Calculated properties

[LAK on r2SCAN geometries] amorphous-phase InGaZnO4, In atom (bonded to 6 O; 3.47 Å from the defect) at an O vacancy holding one H (charge +1; as H on metal; the missing O was bonded to 2 Ga and 1 Zn; nearest metals Ga at 1.8 Å, Zn at 2.0 Å, Ga at 2.8 Å, In at 2.9 Å and In at 3.4 Å) (remark: such values missed their lab check, which had only other elements; a learned potential made the glass; includes a lasting rearrangement of the glass; the sign means little, as η is near 1): quadrupole coupling constant C_Q of ¹¹⁵In = -140 MHz